[DFT (r2SCAN)] CoPdNi2Si8 (Cm): lattice constant a = 12.78 Å, lattice constant b = 3.827 Å, lattice constant c = 6.699 Å, density = 5.214 g/cm³, mean distance to the nearest neighbour = 2.317 Å, β of the conventional cell = 99.29 °